DFT results

surface-hydroxylated m-HfO2(-111) (2.3 OH_t and 2.3 OH_br per nm²), Hf atom (in C2H6HfN; bonded to N, and to 4 O of the surface) of the adsorbed product of the step O-H* + (O)2Hf(NMe2)2* → (O)3Hf(NMe2)* + HNMe2 (earlier: Hf(NMe2)4 binds at O-H and loses NMe2 as HNMe2, then the grafted group loses NMe2 as HNMe2 to another O-H), coverage 0.76 × 10¹⁴ cm⁻²; HSE06 ΔSCF on r2SCAN+rVV10 geometries (remark: its lab check passed, but had no case like this; the product may have lower forms; less sure for a transition metal in a compound); binding energy offset of the hafnium 4f7/2 photoemission peak from the substrate's own peak: -1.10 eV